DFT results

Q: What does HSE06 on r2SCAN geometries give for an interstitial magnesium impurity in amorphous hydrogenated carbon (a-C:H, 36% H) (q = +1, EF = Eg/2 above the VBM, average of the lowest-energy sites of all cells) (remark: not checked against measurements; the glass is a bond-switching model; charge or spin leaves the guest in some cells)?
A: The solution energy (against a free Mg atom) is 0.36 eV.

Task: estimate the RPBE on r2SCAN geometries result for K(Zr) in zirconium disilicide (space group Cmcm) (chemical potentials bounded by the elemental phases or spontaneous vacancy formation, competing compounds not considered) (remark: not checked against measurements).
Answer: solution energy (Zr-rich, K from bulk K) 4.94 eV and solution energy (Si-rich, K from bulk K) 3.28 eV

Q: What does PBEsol on r2SCAN geometries give for Ru(i) in Ta4N5 (space group I4/m) (remark: not checked against measurements)?
A: The solution energy (against bulk Ru) is 3.41 eV.

Task: estimate the PBEsol on r2SCAN geometries result for zinc interstitial in amorphous W39Si23N38 (starting positions at the largest voids, after relaxation, mean over sites) (remark: not checked against measurements; a learned potential made the glass; an estimate, as the glass settled further at some sites; the glass settled further at some sites).
Answer: solution energy (against bulk Zn) 0.03 eV

Q: What does DD-PBE0 on r2SCAN geometries give for an extra Ag atom in organosilicate glass (SiCOH) with one methyl group to each Si (charge 0, mean over cells' lowest sites) (remark: not checked against measurements; the glass is a bond-switching model)?
A: The solution energy (against a free Ag atom) is 0.14 eV.

Task: estimate the DFT (r2SCAN) result for phosphorus interstitial in amorphous W50Si20N30 (starting positions at the largest voids, after relaxation, mean over sites) (remark: not checked against measurements; a learned potential made the glass).
Answer: solution energy (against bulk P) 0.14 eV

Q: What does optB86b-vdW on r2SCAN geometries give for Ge(Ta) in Ta5N6 (space group P63/mcm) (energetically preferred site among the inequivalent ones) (remark: not checked against measurements)?
A: The solution energy (against bulk Ge and bulk Ta) is 3.62 eV.

Task: estimate the RPBE on r2SCAN geometries result for lanthanum interstitial in amorphous Ta4N (starting positions at the largest voids, after relaxation, mean over sites) (remark: not checked against measurements; a learned potential made the glass).
Answer: solution energy (against bulk La) 2.07 eV

Q: What does RPBE on rescaled r2SCAN geometries give for the S–vacancy complex in ruthenium (space group P63/mmc) (S coordinated by 9 Ru, vacancy formation energy included, S referenced to gas-phase S2) (remark: not checked against measurements)?
A: The solution energy (without zero-point energy) is 1.43 eV and the solution energy (with zero-point energy from r2SCAN) is 1.44 eV.

Task: estimate the optB86b-vdW on r2SCAN geometries result for Os(Zr) in zirconium carbide (space group Fm-3m) (remark: not checked against measurements).
Answer: solution energy (against bulk Os and bulk Zr) 4.26 eV

Task: estimate the optB86b-vdW on r2SCAN geometries result for Nb on Hf's site in HfB2 (space group P6/mmm) (rich limits set by the pure elements or spontaneous vacancies, ignoring other compounds) (remark: not checked against measurements; may not be converged with the cell's size).
Answer: solution energy (Hf-rich, Nb from bulk Nb) 0.85 eV and solution energy (B-rich, Nb from bulk Nb) -2.27 eV

Task: estimate the rev-vdW-DF2 on r2SCAN+rVV10 geometries result for one H2 molecule in amorphous Y2O3 (at one cell's lowest site, centred 2.28 Å from the nearest atom of the undisturbed glass, closest contact H to O 2.05 Å) (remark: not checked against measurements; a learned potential made the glass; for the intact gas, which may also react with the glass).
Answer: solution energy (from the free gas, negative if bound) 0.14 eV

Task: estimate the optB86b-vdW on r2SCAN geometries result for Y(Zr) in zirconium diboride (space group P6/mmm) (chemical potentials bounded by the elemental phases or spontaneous vacancy formation, competing compounds not considered) (remark: not checked against measurements; may not be converged with the cell's size).
Answer: solution energy (Zr-rich, Y from bulk Y) 1.10 eV and solution energy (B-rich, Y from bulk Y) -2.05 eV

Task: estimate the optB86b-vdW on r2SCAN geometries result for La on Si's site in NiSi2 (space group Fm-3m) (rich limits set by the pure elements or spontaneous vacancies, ignoring other compounds) (remark: not checked against measurements).
Answer: solution energy (Ni-rich, La from bulk La) 2.03 eV and solution energy (Si-rich, La from bulk La) 2.52 eV

Q: What does DD-PBE0 on r2SCAN geometries give for nickel interstitial in amorphous Y2Si2O7 (q = +3, EF = Eg/2 above the VBM, average of the lowest-energy sites of all cells) (remark: not checked against measurements; a learned potential made the glass)?
A: The solution energy (against a free Ni atom) is -0.81 eV.

Task: estimate the PBEsol on r2SCAN geometries result for Pt(Pd) in palladium silicide (space group P-62m) (lowest of the nonequivalent sites, elemental-reference or zero-vacancy-energy bounds for the rich limits, equilibrium with other compounds disregarded) (remark: not checked against measurements).
Answer: solution energy (Pd-rich, Pt from bulk Pt) -0.04 eV and solution energy (Si-rich, Pt from bulk Pt) -1.19 eV